Task: estimate the r2SCAN+rVV10 result for BaYMnTe4 in #11.
Answer: average electron effective mass 0.17 m_e

Q: What does r2SCAN meta-GGA give for Li4MgPoO6 in C2?
A: The average electron effective mass is 0.77 m_e.